Calculated properties

crystal	space group	functional	remark	ω_max(Γ) [1/cm]
AgNaY2Sr2Se6	Amm2	HSE06	without LO-TO splitting	280
Hf2ZrGeO8	I-4	HSE06	without LO-TO splitting	780
Zr3Se5Te	P3m1	rVV10	without LO-TO splitting	242
HfFe5	Cmmm	r²SCAN	without LO-TO splitting	265